tetragonal GeSi$_2$ [No. 141], neutral interstitial H atom, 30-atom host supercell, Ge-rich regime
functional: GGA-PBEsol
E$_f$: 1.43 eV

tetragonal Ta$_2$Si (ditantalum silicide) [No. 140], substitutional Au on the Si site, sublattice concentration 1/8
functional: r²SCAN
cell length a: 6.217 Å
unit-cell parameter c: 5.059 Å
mean distance between the dopant and its 10 nearest neighbours: 2.678 Å
relative change in volume per atom: 1.777 %

theta-aluminum(III) oxide, substitutional Cr on the Al site (6-fold site), sublattice concentration 1/12
functional: GGA-PBEsol
total magnetization of the cell: 3 μB

Sc7Ge2Te2 [Imm2], (010) surface, 20.6 Å film
functional: HSE
workfunction: 3.70 eV

tetragonal Ti$_3$MoRuCo [No. 99]
functional: r2SCAN+rVV10
electronic DOS in a window of about ±0.4 eV centered on the Fermi energy: 0.737 states/eV per atom

hexagonal K$_6$InTe$_4$Cl [No. 186]
functional: HSE
calculated largest energy gap near the Fermi level: 2.873 eV
calculated energy separation between the highest filled and lowest empty states: 2.873 eV

rhombohedral YBiO$_3$ (0001) [No. 148], 14.8 Å thick film
functional: HSE
surface energy: 1.16 J/m^2

AsSeCl, sheet
functional: PBEsol+D3(BJ)
remark: doubtful
IP: 5.67 eV

tetragonal ordered Hf$_{0.5}$Ti$_{0.5}$NiCuIn [No. 115], substitutional Tl on the In site (site 1 of 2), sublattice concentration 1/8
functional: r²SCAN
electronic DOS in a window of about ±0.4 eV centered on the Fermi energy: 0.452 states/eV per atom

NbMo3 [P4/mmm], Hf substituting for Nb, 1 in 8
functional: HSE
substitutional energy: 0.49 eV

monoclinic ordered WSe$_{0.5}$Te$_{1.5}$ [No. 11], 2D form, thickness of 2 layers
functional: TASK
IP: 4.41 eV

rhombohedral CdAl$_4$As$_4$Se [No. 160], substitutional Ge on the As site (site 1 of 4), sublattice concentration 1/16
functional: vdW-DF-cx
remark: doubtful: the moment doesn't fit the electron count, so bands are partly filled on this k-mesh
total magnetization of the cell: 0.553 μB
largest on-site spin moment: 0.119 μB

Mg2YAu [Cmcm]
functional: optB86b-vdW
calculated band gap: 0.00 eV

tetragonal Sc$_2$FePt [No. 123]
functional: GGA-PBEsol
mean atomic volume: 15.8 Å3/atom

monoclinic ordered GeS$_{0.25}$Se$_{0.5}$Te$_{0.25}$ [No. 6], 2D form, thickness of 2 layers
functional: DFT-LDA
calculated band gap: 1.08 eV

Pb4TeSe3 [C2/m]
functional: r²SCAN
mean atomic volume: 31.0 Å3/atom